First-principles data

When the gas-phase protolysis AlF3 + HCOOH → Al(HCOO)F2 + HF is calculated with ωB97X-D3(BJ), the length of the new aluminum–oxygen bond in the first reaction product is 1.89 angstrom, the Mayer bond order of the new Al-O bond in the first product is 1.31, the Hirshfeld stockholder charge on the first product's aluminum atom is 0.70 e, the r(H–F) for the bond formed in the second product is 0.93 angstrom and the H-F Mayer BO (bond formed, product 2) is 0.97. When gaseous Al(OH)2 is calculated with PBE0-D3(BJ), the distance from the central Al to the ligand O atom is 1.698 angstrom, the IAO partial charge of the central Al atom is 1.00 e and the atoms-in-molecules (AIM) charge of the central Al atom is 1.70 e. When the first transition state of Al-O bond breaking in the aqueous etching of Al$_{2}$O$_{3}$ by H$_{3}$PO$_{4}$ (modeled with the Al(OH)F(H$_{2}$O)-OAl(OH)$_{2}$(H$_{2}$O) cluster) (3 further explicit waters, etchant at 1 mol/L, a path on which the metal first binds the new group; at this point: Al-O forms) is calculated with B3LYP-D4/C-PCM, the Al–O_LG distance (LG: leaving group) is 1.819 angstrom, the magnitude of the imaginary frequency ν‡ is 130 cm^-1, the aluminum–oxygen separation along the forming bond is 2.519 angstrom and the bond angle between the attacking and departing groups is 71 degrees. When the gas-phase reaction Al(CH3CH(CH3)O)(CH3)2 + B(OH)(OSiH3)2 → Al(OB(OSiH3)2)(CH3)2 + CH3CH(CH3)OH (second reactant: a molecular model of boron's hydroxyl; surface modeled: silica) is calculated with ωB97X-D3(BJ), the r(Al–O) of the reacting bond in the first reactant is 1.70 angstrom, the MBO of the reacting Al–O bond in reactant 1 is 1.14, the atomic charge of Al in the first reactant from Hirshfeld population analysis is 0.61 e, the separation between the H and O atoms of the second reactant's reacting bond is 0.96 angstrom and the MBO of the reacting H–O bond in reactant 2 is 0.91.